Computed values

## ramsdellite TiO2 in Pnma
B3LYP results
remark: without LO-TO splitting
highest Γ-point phonon frequency: 868 cm-1
lab value: TiO2 (rutile, P42/mnm): highest zone-centre phonon 24.78 THz (B2g mode, Raman scattering)